{"formula": "Ga3As2Sb", "sg": "Cm", "xc": "DFT-PBEsol", "remark": "without LO-TO splitting", "highest zone-center phonon frequency [cm-1]": 256}
{"formula": "Mo4WRu3", "sg": "I4/mmm", "xc": "DFT-r2SCAN", "density of states within about 0.2 eV of the Fermi level [states/eV per atom]": 1.323}